Computed values

Within PET-OMat-S (machine-learned potential), In$_2$AlAs$_3$ (space group P3m1) is found to have an incompressibility of 53 GPa. A two-dimensional crystal of ZrSSe was studied in hybrid DFT (HSE06), where its calculated lowest direct bandgap equals 2.080 eV.